Calculated properties

BaSrTiSnO6 (F-43m), -3% biaxial strain in the (001) plane
functional: rigid-ion Morse (force field)
strain energy: 21.34 meV atom⁻¹
mean in-plane normal stress in the tension-positive convention: -9.212 GPa